First-principles data

## the gas-phase ion-pair formation e⁻ + InMe2(dmae) → InMe2⁻ + dmae⁺ (rearranged) + e⁻, dmae: 2-dimethylaminoethoxo
B2GP-PLYP-D3(BJ)//ωB97X-D3(BJ) results
remark: not checked against measurements
thermochemical threshold energy at 0 K: 7.71 eV

## gas-phase dissociative electron attachment e⁻ + Si(vinyl)F3 → SiF3 + C2H3⁻
ωB97M-V//ωB97X-D3(BJ) results
remark: not checked against measurements
thermochemical threshold energy at 0 K: 3.99 eV